Calculated properties

Task: estimate the GGA-PBE result for CO6Si2 in C222, #21 (at p = 12 GPa).
Answer: a-axis length 4.749 Å, c 5.231 Å, ρ 2.728 g/cm³, nearest-neighbor distance averaged over all atoms 1.471 Å and mean distance between the carbon site and the 4 closest atoms 1.363 Å

Q: What does GGA-PBE give for BrCl5RbTl5 in Pmmm, #47 (under biaxial strain of -0.8% in the (001) plane)?
A: The a-axis length is 4.619 Å, the b is 6.583 Å, the c is 14.09 Å, the ρ is 5.287 g/cm³, the nearest-neighbor distance averaged over all atoms is 3.261 Å and the d_min(Rb–first shell) is 3.292 Å.